Simulation summary

[transition-state theory on rev-vdW-DF2//r2SCAN+rVV10] bare tungsten(110), tetraisopropoxohafnium adsorbed on a full inhibitor layer of acetylacetone (enol) (bound by Hacac → C5H7O2* + ½ H2; 2.7 per nm²), lateral cell area: 1.48 nm² (remark: not checked against measurements; with estimated vibrations): log10 k_des (k_des in s⁻¹) for desorption of the intact molecule at 150 °C = 12.2